Simulation summary

Within LAK on r2SCAN geometries, ZnO (P63mc) at a doping level of 2.6×10²¹ cm⁻³ (6.25% substitution of Zn by V) (without spin-orbit coupling, periodic arrangement of neutral dopant atoms, undoped bulk r2SCAN cell dimensions) (remark: not checked against measurements) is found to have an average energy of the next-to-lowest minority-spin V d band within the conduction band, from the valence band edge of 4.81 eV, a bottom of the second-lowest minority-spin V d level in the conduction band above the valence band edge of 4.32 eV, an upper edge of the second-lowest minority-spin V d level in the conduction band relative to the VBM of 5.32 eV, an occupation of the second-lowest resonant V d level in the conduction band, spin-minority channel of 0.0 % and a V weight of the second-lowest minority-spin V d state in the conduction band of 73 %.